First-principles data

With r2SCAN+rVV10, we obtain for SiMe3(NMe2) adsorbed on Ge(111), with one H on each top Ge atom (adsorbed without dissociation, 0.80/nm²) a shortest nonbonded distance from N of the adsorbed species to H of the substrate surface of 2.29 Å.

With rev-vdW-DF2, we obtain for the decomposition of surface-bound CH3NC(CH3)O to surface-bound CH3CNCH3 and oxygen adatom on Cu(111) (remark: this method missed its lab check) a barrier height from the adsorbed reactant to the transition state of 1.81 eV.

Calculations on the band of the Si-H stretch of SiH bonded to three Si (one mode per cell) at the reacting site after the step Ge2H6(g) → Ge2H5* + H* (at the two atoms of one dimer (bare Si and bare Si)) on Si(001)-2×1 with adsorbed H on all spectator sites (slab model with a cell area of 2.4 nm²) with rev-vdW-DF2 (remark: the product may have lower forms) yield a vibrational frequency in the harmonic approximation of 2078 cm-1.

With PBEsol on rescaled r2SCAN geometries, we obtain for a Br interstitial in Mo3Si (molybdenum silicide) (Pm-3n) (bromine in its most stable position, adjacent to 1 Si and 3 Mo, off-site displacement of host Si, uptake from HBr with H2 evolution) (remark: not checked against measurements; the small cell strains the interstitial, raising its energy) a solution energy without ZPE correction of 9.99 eV and an energy of solution corrected for zero-point vibrations using r2SCAN frequencies of 10.01 eV.

With ωB97X-D3(BJ), we obtain for the complex of HfH4 with SiH3Cl formed when HfH3Cl and SiH4 exchange ligands in the gas phase (spin-zero state) a separation of the silicon and chlorine atoms between which the reaction forms a bond of 2.09 Å and a Mayer bond order for the silicon–chlorine bond established in the course of the reaction of 1.13.

With harmonic transition-state theory on r2SCAN+rVV10//rev-vdW-DF2, we obtain for the surface reaction SiH2Cl2* → SiHCl2* + H* on CsCl-type RuSi (110), Ru/Si-terminated, carrying 7.2 Cl per nm² beforehand (periodic surface cell of 0.97 square nanometres) (remark: the same calculation in rev-vdW-DF2 missed its lab check on clean surfaces' barriers; the surface itself rearranges) a log10(reaction probability per collision from the gas) at 300 °C, site blocking by the layer ignored of -2.6.

With PBEsol on HSE06 geometries, we obtain for Re on Ga's site in InGaZnO4 (P2/m) (Ga and Zn ordered in rows, charge +1, spin 3/2, about C1 symmetry, nucleus: In with 6 O at 2.13 to 2.25 Å, 3.7 Å from the atom with the most spin) (remark: the sign means little, as η is near 1) a quadrupolar coupling constant CQ of ¹¹⁵In of -160 MHz.

Calculations on vacancy-mediated migration of Au in V2N (vanadium nitride) (P-31m) (substituting for V, as a complex with a vacant V site) with r2SCAN yield a Q_Bader(Au), lowest-energy state of -0.98 e, a μ(Au) in the lowest-energy state of 0 Bohr magnetons, a relaxation volume Ω_rel of the lowest-energy state of 3.2 Å^3, a d_min(Au-N) in the lowest-energy configuration of 2.45 Å and a d_min(Au-V) in the lowest-energy configuration of 2.51 Å.

Calculations on Mo substituting for In complexed with an O interstitial in bixbyite In2O3 (Ia-3) (charge 0, spin 1/2, on the In site with 6 O at a mean 2.19 Å, about C1 symmetry, nucleus: In with 6 O at 2.12 to 2.22 Å, 3.32 Å from the atom with the most spin) with PBEsol on HSE06 geometries (remark: the sign means little, as η is near 1) yield a quadrupolar coupling constant CQ of ¹¹⁵In of -120 MHz.

Calculations on Ge substituting for Al complexed with Hf substituting for Al in α-Al2O3 (lowest-energy configuration for each charge state) with r2SCAN (remark: the supercell may bias an open shell's anisotropy; not checked against measurements) yield a lowest principal value of the elastic dipole tensor for q = -1, EF = E_VBM (positive = expansive) of 18.4 eV, an intermediate principal double-force moment of the defect (elastic dipole, positive = expansive), charge -1, Fermi level at the top of the valence band of 47.5 eV and a largest elastic dipole eigenvalue at charge -1, Fermi energy at the valence-band maximum (positive if the lattice expands) of 47.5 eV.

Calculations on a random distribution of Ga on the Al sublattice of Al3Sc intermetallic (Pm-3m) (5.8 defects per 100 lattice sites, i.e. 8% of the Al sublattice, static lattice, directionally averaged) with LDA + Kubo-Greenwood on PBEsol geometries (remark: the extrapolation to zero broadening is over 20% unsure; may be somewhat high, as the method gives the perfect crystal a resistivity too) yield a residual electrical resistivity of 1.7 μΩ-cm and a residual electrical resistivity normalized by defect concentration of 0.29 μΩ cm per % of sites.

Calculations on the reaction Ni(acac)* → Ni(CH3C(O)CHC(CH2)O)* + H* on Si-terminated NiSi2(111) (acac: acetylacetonate) with rev-vdW-DF2 (remark: the barrier may be too low, as DFT didn't follow the whole path) yield a C-H separation at the saddle point for the dissociating bond of 1.62 Å and a ZPE correction to Ea,fwd of -0.13 eV.